compound & symmetry & theory & remark & enthalpy of formation [eV atom⁻¹] \\
\hline
tetragonal Y$_2$Ir$_4$InGe$_3$ & No. 115 & AM05 & doubtful: it includes the strain energy of another functional's geometry & -0.7 \\
orthorhombic ScWFe & No. 74 & MACE-MPA-0 (machine-learned potential) & - & 0.0 \\
ZrIr3B & Pm-3m & r²SCAN & doubtful: it includes the strain energy of another functional's geometry & -0.6 \\
monoclinic Hf$_2$ZrSnS$_8$ & No. 10 & r2SCAN+rVV10 & - & -1.5 \\
Sc2AgMg & Cmcm & r²SCAN & - & -0.2 \\
trigonal Cs$_2$LiVI$_6$ & No. 164 & PET-OMat-S (machine-learned potential) & - & -1.2 \\
tetragonal TaGeBi & No. 129 & SCAN & doubtful: it includes the strain energy of another functional's geometry & 0.1 \\
HfSbS4 & C2/m & MACE-MPA-0 (machine-learned potential) & doubtful: it includes the strain energy of another functional's geometry & -0.8 \\